When RbTaCl6 (space group C2/c) is calculated with r2SCAN+rVV10, the electron effective mass m* is 3.10 m_e.
We ran r2SCAN+U on Mg14MnTiO16 (space group Pmmm) and found that its electron effective mass m* is 0.37 m_e.
When orthorhombic ferric molybdate is calculated with r2SCAN+U, the electron effective mass m* is 22.00 m_e.
We ran DFT (r2SCAN) on Rb2CuAuF6 (space group I4/mmm) and found that its electron effective mass m* is 1.60 m_e.
When MgCo2V2O8 (space group Pm) is calculated with r2SCAN+U, the electron effective mass m* is 4.00 m_e.
We ran DFT (r2SCAN) on Na2Nb3Cl9 (space group C2/m) and found that its electron effective mass m* is 9.20 m_e.
When ordered SrSe0.5S0.5 (space group R-3m) is calculated with r2SCAN+rVV10, the electron effective mass m* is 0.41 m_e.
We ran DFT (r2SCAN) on Ag3Mn(IO3)6 (space group P-1) and found that its electron effective mass m* is 3.50 m_e.
In experiments on SiC (α, wurtzite, P63mc), the electron mass is 0.6 m_e. When SiC (space group P63mc) is calculated with DFT (r2SCAN), the electron effective mass m* is 0.42 m_e.
When Na2Ba4Tc2O11 (space group Amm2) is calculated with DFT (r2SCAN), the electron effective mass m* is 3.30 m_e.
When MnVO4 (space group Cm) is calculated with r2SCAN+U, the electron effective mass m* is 7.60 m_e.
We ran DFT (r2SCAN) on BaHfWN4 (space group P21/m) and found that its electron effective mass m* is 1.50 m_e.
We ran DFT (r2SCAN) on RaSi(PO4)2 (space group C2/m) and found that its electron effective mass m* is 0.49 m_e.
When SnMoO4 (space group I41md) is calculated with hybrid DFT (HSE06), the electron effective mass m* is 0.70 m_e.
We ran r2SCAN+rVV10 on RbTaSBr4 (space group C2) and found that its electron effective mass m* is 1.40 m_e.
We ran r2SCAN+rVV10 on Cu9In11Se20 (space group I-4) and found that its electron effective mass m* is 1.00 m_e.
We ran r2SCAN+U on Cd(VO)2(PO4)2 (space group Fdd2) and found that its electron effective mass m* is 2.80 m_e.
We ran r2SCAN+rVV10 on TlP2 (space group P21/c) and found that its electron effective mass m* is 0.52 m_e.
We ran r2SCAN+rVV10 on Te2Br (ditellurium bromide) (space group Pnma) and found that its electron effective mass m* is 0.49 m_e.
We ran DFT (r2SCAN) on Hf(CN2)2 (hafnium carbodiimide) (space group Pbcn) and found that its electron effective mass m* is 1.10 m_e.
When HfVO4 (space group I41md) is calculated with r2SCAN+U, the electron effective mass m* is 3.60 m_e.
We ran DFT (r2SCAN) on RbGeB3O7 (space group Pna21) and found that its electron effective mass m* is 0.60 m_e.
We ran r2SCAN+U on Ni5O4(AsO4)2 (space group C2) and found that its electron effective mass m* is 3.70 m_e.
When BaAgScF6 (space group P-31c) is calculated with DFT (r2SCAN), the electron effective mass m* is 0.66 m_e.